DFT results

Ti3TaCN (space group Cm)
functional: HSE06
remark: doubtful: it includes the strain energy of another functional's geometry
energy of formation: -1.00 eV/atom

Al6WMoTi4 (space group C2/m)
functional: N12
energy of formation: -0.33 eV/atom

W2P3 (space group P-6m2)
functional: HSE06
remark: without LO-TO splitting
top optical phonon: 580 cm-1

Cu2Pd (space group C2/m), at 8 gigapascals
functional: HSE06
calculated band gap: 0.00 eV